Computed values

Within HSE03, monoclinic Nb2Sn2Te5SSe2 (space group No. 8) is found to have a calculated band gap of 0.0 eV. Within r2SCAN, a vanadium-on-Nb substitution (site 1 of 4) in orthorhombic Nb6WIr (space group No. 38) (sublattice concentration 1/24) is found to have a density of states within about 0.4 eV of the Fermi energy of 0.705 states/eV per atom. The Ca_Y defect in tetragonal Mg2YPd3 (space group No. 123) (sublattice concentration 1/4) was studied in HSE06, where its density of states within about 0.4 eV of the Fermi energy equals 0.337 states/eV per atom. The V_O (q = 0) defect (next to 1 Mg and 3 Zn) in hexagonal MgZnO2 (space group No. 186) (32-atom cell, μ_i = μ_i(pure element)) was studied in r²SCAN+D3(BJ), where its formation energy E_f equals 4.8 eV. Experimentally, undoped I (Cmce) has a band gap of 1.35 eV (electrical and photoconductivity measurements). Se substituting for I (site 3 of 4) in I (space group C2) (1 in 24) was studied in HSE06+D3(BJ) (remark: doubtful), where its calculated largest gap near E_F equals 0.915 eV. In experiments on undoped WO3 (P21/c), the band gap is 2.6 eV. The Ti_W defect (site 2 of 2) in gamma-tungstia (sublattice concentration 1/8) was studied in DD-PBE0 (remark: doubtful), where its calculated largest gap near E_F equals 1.988 eV. monoclinic Ni2PtF8 (space group No. 12) was studied in LDA+U (remark: not the ground state), where its max. atomic spin moment m_s equals 1.779 Bohr magnetons. Within PET-OMat-S+D3(BJ) (machine-learned potential), a (110) slab of orthorhombic RbKAuAs (space group No. 40) (slab thickness = 9.7 Å) is found to have a surface energy per unit area of 0.6 J/m². Within TM, the Zr_Ca defect in monoclinic BaCaMg (space group No. 12) (sublattice concentration 1/12) (remark: doubtful: it includes the strain energy of another functional's geometry) is found to have a substitution energy of 1.6 eV. Within HSE06, a (010) slab of triclinic SnHgS2 (space group No. 2) (slab thickness = 10.4 Å) is found to have a calculated band gap of 0.0 eV. A neutral C vacancy (9-fold site) in ZrCoC (space group P-62m) (27-atom cell) was studied in PBEsol, where its density of states within about 0.4 eV of the Fermi energy equals 0.575 states/eV per atom, its total spin magnetic moment of the cell equals 0.000 Bohr magnetons and its max. atomic spin moment m_s equals 0.000 Bohr magnetons. Within HSE06, the (100) surface of Ti2RuSi2 (space group P4/mbm) (9.2 Å film) is found to have a calculated band gap of 0.0 eV. Within LDA, a (110) slab of cubic Ca2AgIn (space group No. 225) (slab thickness = 10.5 Å) is found to have a calculated band gap of 0.0 eV. Within r2SCAN, a (100) slab of monoclinic In2GaAlTe4 (space group No. 5) (slab thickness = 7.0 Å) is found to have a mean distance to the closest neighbouring atom of 2.676 Å, a geometric slab thickness excluding atomic radii of 7.336 Å and a shortest interatomic distance of 2.507 Å. Within WC, the Zr_Au defect in hexagonal NbAu2 (space group No. 191) (8.33% Zr substitution) is found to have a density of states within about 0.4 eV of the Fermi energy of 0.639 states/eV per atom. The V_Ni (q = 0) defect (11-fold site) in tetragonal TiNi5Si (space group No. 123) (28 atoms per supercell) was studied in HSEsol, where its density of states within about 0.4 eV of the Fermi energy equals 0.262 states/eV per atom. Te substituting for Se (2-fold site) in a sheet of WSnS2Se2 (12.5% Te) was studied in LDA (remark: doubtful), where its E_vac − E_F equals 5.9 eV. Within LDA, monoclinic Mo4S2Te5Se (space group No. 6) is found to have a hole eff. mass (directional harmonic avg.) of 1.493 m_e. Within PBEsol, the (110) surface of HgZn2S3 (space group P21) (3.8 Å film) is found to have an ionization potential (IP) of 6.0 eV. The V_Th (q = 0) defect in tetragonal ThFe2Ge2 (space group No. 139) (25 atoms per supercell) was studied in AM05, where its density of states within about 0.4 eV of the Fermi energy equals 0.962 states/eV per atom. Within HSE12s, the (10-10) surface of Sc3Ru3BP2 (space group P-62m) (5.6 Å film) is found to have a density of states within about 0.2 eV of the Fermi energy of 0.472 states/eV per atom. Within WC, the V_Pd (q = 0) defect in tetragonal Fe4Pt3Pd (space group No. 123) (32 atoms per supercell) is found to have a density of states within about 0.4 eV of the Fermi energy of 0.768 states/eV per atom, a DOS spin polarization near E_F of -48.22 %, a total spin magnetic moment of the cell of 52.74 Bohr magnetons and a max. atomic spin moment m_s of 2.942 Bohr magnetons. The Y_Ga (q = 0) defect in rhombohedral Y2Ir3Ga (space group No. 166) (48 atoms per supercell) was studied in PBEsol, where its density of states within about 0.4 eV of the Fermi energy equals 0.620 states/eV per atom. A (010) slab of monoclinic Ca3Pt4Ga2 (space group No. 12) (slab thickness = 4.2 Å) was studied in PBEsol, where its surface energy per unit area equals 1.1 J/m².